Computed values

crystal  space group  case  functional  remark  work function [eV]
yttrium monochloride  -  Se atom occupying a Cl lattice site (SeCl) in a sheet, 1 in 18  DFT (PBEsol)  doubtful  4.6
LaBi3  -  (111) film, about 9 Å thick, with Sn for the outermost Bi  DFT (PBE)  -  3.6
L11 NiCu  -  (11-20) face, 5.0 Å film  DFT (PBE)  -  4.4
WGeSi  Cmcm, No. 63  (110) face, 12.1 Å film  DFT (PBE)  -  4.5